First-principles data

At the optB88-vdW level, an isolated sheet of monoclinic Nb2W3S5Se5 (Cm) (1 layer) (remark: doubtful: it includes the strain energy of another functional's geometry) shows a formation enthalpy of -0.80 eV atom⁻¹.
At the PET-OMat-S (machine-learned potential) level, orthorhombic ordered Ge0.7Sn0.3 (Imm2) shows a polycrystalline transverse sound velocity of 2.499 km/s and a ΘD (elastic) of 272.9 K.
At the HSE06@PBE level, monoclinic In3Ga2P4As (Cm) shows a calculated widest gap in the density of states around EF of 1.210 eV and a calculated occupied-unoccupied gap of 1.210 eV.
At the PBE+D4 level, the (110) surface plane of orthorhombic ordered Hg0.5Zn0.5O (Cmmm) (18.3 Å film) shows an E_vac − E_CBM of 5.73 eV.